- amorphous In2O3, In atom (bonded to 6 O; 2.53 Å from the defect) at an O vacancy (charge +2; the missing O was bonded to 4 In; nearest metals In at 2.4 Å, In at 2.4 Å, In at 2.4 Å, In at 2.5 Å and In at 3.1 Å): DFT-r2SCAN (remark: not checked against measurements; a learned potential made the glass; without the cell's charged background, about 0.2 eV higher per unit of positive charge; with the core hole its sign may differ) initial-state chemical shift of the In 1s binding energy from its mean in the defect-free film 0.23 eV, initial-state chemical shift of the In 1s XPS binding energy from the same atom's defect-free value 0.11 eV
- bulk Ge (Fd-3m) containing Cd_Ge defects at a site fraction of 1.56% (6.8×10²⁰ cm⁻³), periodic array of neutral dopants, at the undoped r2SCAN lattice, no spin-orbit coupling, conduction band edge taken at L: DFT-r2SCAN (remark: the same calculation in HSE06 missed its lab check; the band is ill-defined at some k-points; the mass is rough, as the band is strongly mixed) hole optical mass 0.336 m_0, Drude plasma frequency 2.37 eV
- the reaction N2H4* → NH2NH* + H* on Rh(211) precovered with 1.7 (Cp) per nm², 1.78 nm² cell: rev-vdW-DF2 (remark: this method missed its lab check on clean surfaces' barriers; the search may have missed a lower arrangement of the layer; any barrier to entering the layer is left out) E_a,app (from the gas-phase reactant) -0.83 eV
- Mo3Si (trimolybdenum silicide) (#223), substitutional platinum on the molybdenum site, rich limits set by the pure elements or spontaneous vacancies, ignoring other compounds: DFT-r2SCAN (remark: not checked against measurements) heat of solution of bulk platinum at the Mo-rich limit 1.29 eV, heat of solution of bulk platinum at the Si-rich limit 0.84 eV